Simulation summary

Ba2Pd4BiAs3 (P-4m2) by r²SCAN → g(E_F) 0.53 per eV per atom
orthorhombic Ir3RhCr4 (Pmma, No. 51) by r²SCAN → g(E_F) 0.76 per eV per atom